First-principles data

Ge₃Si₃N₈ (space group P-6, No. 174), antimony replacing silicon (Sb_Si), 1 out of 6 by GGA-PBE (remark: doubtful: it includes the strain energy of another functional's geometry) => substitutional energy 6.16 eV
WMoTe4 (space group P-6m2), neutral W vacancy, 24-atom cell, from the pure elements by vdW-DF (remark: doubtful: it includes the strain energy of another functional's geometry) => E_form 1.70 eV
CoPdSi (space group P-62m, No. 189), aluminum replacing silicon (Al_Si) (next to 6 Co and 3 Pd), 1 out of 9 by GGA-PBEsol => N(E) within ~0.4 eV of E_F 0.809 states/eV per atom, near-E_F spin polarization -31.68 %, largest atomic spin magnetic moment 0.633 μB
Ti₄CdAlC₂ (space group P-6m2, No. 187) by GGA-PBEsol => N(E) within ~0.2 eV of E_F 0.519 states/eV per atom, G_H 84.91 GPa, E_VRH 211.1 GPa, C11 299.5 GPa, C12 75.97 GPa, C13 59.30 GPa